DFT results

SnCl3Br in #31, at p = 1 GPa
functional: r2SCAN+D3(BJ)
hole mass (harmonic mean over directions): 1.668 m_e

Ag3InP2O8 in #12, under biaxial strain of +3% in the (001) plane, other dimensions fixed
functional: DFT (LDA)
hole mass (harmonic mean over directions): 2.574 m_e

Ti3Pt3Ge2Si in #44, under biaxial strain of +1.6% in the (001) plane, other dimensions fixed
functional: DFT (PBEsol)
hole mass (harmonic mean over directions): 0.736 m_e
energy relative to the unstrained cell: 9.387 meV/atom
mean in-plane stress, positive in tension: 5.514 GPa

C2P4O4Se3 in C2/c
functional: HSE06+D3
remark: doubtful
hole mass (harmonic mean over directions): 1.361 m_e

MgZn6S6Se in #160, (0001) in-plane biaxial strain of -2%
functional: DFT (r2SCAN)
hole mass (harmonic mean over directions): 0.457 m_e
energy relative to the unstrained cell: 8.110 meV/atom
mean in-plane stress, positive in tension: -3.160 GPa

Cs2PbF6 in #225
functional: DFT (PBEsol)
remark: doubtful
hole mass (harmonic mean over directions): 6.585 m_e

Al2PAs in #160
functional: mBEEF
hole mass (harmonic mean over directions): 0.322 m_e

magnesium diiodide, freestanding sheet
functional: MS2
hole mass (harmonic mean over directions): 0.686 m_e

C4H12Si in #62
functional: DFT (LDA)
hole mass (harmonic mean over directions): 2.058 m_e

CuCNS in P63mc, -1.5% uniaxial strain along [11-20]
functional: DFT (PBEsol)
hole mass (harmonic mean over directions): 0.762 m_e
energy relative to the unstrained cell: 0.487 meV/atom
uniaxial stress, positive in tension: -0.564 GPa

Pb3Zn4Te7 in Cm
functional: DFT (LDA)
hole mass (harmonic mean over directions): 0.625 m_e

orthorhombic ZnGeN2 in Pna21, +2.25% uniaxial strain along [100], other dimensions held
functional: DFT (r2SCAN)
hole mass (harmonic mean over directions): 0.471 m_e
energy relative to the unstrained cell: 5.628 meV/atom
uniaxial stress, positive in tension: 7.258 GPa

Si2CN4 in #41, under biaxial strain of -4.5% in the (010) plane, other dimensions fixed
functional: DFT (PBEsol)
hole mass (harmonic mean over directions): 1.739 m_e
energy relative to the unstrained cell: 29.97 meV/atom
mean in-plane stress, positive in tension: -8.057 GPa

Ta2MoO8 in #35
functional: PBEsol+U
hole mass (harmonic mean over directions): 2.293 m_e

Na2Sb2TeSe3 in P1
functional: DFT (r2SCAN)
remark: doubtful
hole mass (harmonic mean over directions): 0.491 m_e

C26H8Br2F14N2O4 in P-1
functional: rVV10
remark: doubtful
hole mass (harmonic mean over directions): 4.205 m_e

lanthanum monosilicate in #15, (001) in-plane biaxial strain of -3%
functional: AM05
remark: doubtful
hole mass (harmonic mean over directions): 2.961 m_e

Li3BiSe4 in I-42m
functional: DFT (PBEsol)
hole mass (harmonic mean over directions): 0.409 m_e
median energy of the optical transitions: 2.022 eV

Ba4Ca2SnGeTe8 in #12, applied [001]–[010] shear of +4.5%
functional: DFT (PBEsol)
remark: doubtful
hole mass (harmonic mean over directions): 0.859 m_e

alpha-Ga2O3 in R-3c, -2.4% biaxial strain in the (10-10) plane
functional: DFT (PBEsol)
remark: doubtful
hole mass (harmonic mean over directions): 1.436 m_e

Sb4S2Se3Te in #6
functional: r2SCAN+D3(BJ)
hole mass (harmonic mean over directions): 0.686 m_e
median energy of the optical transitions: 2.409 eV

Zn3HgCd6S2Te8 in #1
functional: DFT (r2SCAN)
hole mass (harmonic mean over directions): 0.430 m_e

Al5GaN5As in P1, -2.4% biaxial strain in the (001) plane
functional: DFT (r2SCAN)
hole mass (harmonic mean over directions): 0.791 m_e
energy relative to the unstrained cell: 13.74 meV/atom
mean in-plane stress, positive in tension: -7.704 GPa

yttrium oxytelluride in #139
functional: EV93
hole mass (harmonic mean over directions): 0.438 m_e

K2O8IBr in I-4m2
functional: DFT (LDA)
hole mass (harmonic mean over directions): 2.218 m_e

silver orthothiophosphate in #31, applied [001]–[010] shear of +4.5%
functional: DFT (r2SCAN)
hole mass (harmonic mean over directions): 0.946 m_e
energy relative to the unstrained cell: 1.601 meV/atom
shear stress: 0.524 GPa

Pd3Sb2S8 in P-3m1
functional: r2SCAN+D3(BJ)
hole mass (harmonic mean over directions): 1.439 m_e

KTiSe2 in #15
functional: DFT (r2SCAN)
remark: doubtful
hole mass (harmonic mean over directions): 3.393 m_e

pyrochlore Sc2Si2O7 in Fd-3m, +2.25% shear strain between [001] and [110]
functional: SCAN
remark: doubtful
hole mass (harmonic mean over directions): 1.404 m_e

CdMnS2 in Cm, +0.5% biaxial strain in the (100) plane
functional: DFT (PBEsol)
remark: doubtful
hole mass (harmonic mean over directions): 0.658 m_e

Ga5P2AsSb2 in #119
functional: DFT (r2SCAN)
hole mass (harmonic mean over directions): 0.127 m_e

YLuMg2P2O2 in P2/m
functional: DFT (r2SCAN)
hole mass (harmonic mean over directions): 0.623 m_e
median energy of the optical transitions: 5.589 eV